DFT results

| compound | theory | remark | ΔE$_{rxn}$ (species adsorbed separately) [eV] |
|---|---|---|---|
| HN(CH$_3$)$_2$_ads → N(CH$_3$)$_2$_ads + H_ads on aluminum-terminated RuAl(100) | r²SCAN+rVV10//rev-vdW-DF2 | not checked against measurements | 0.16 |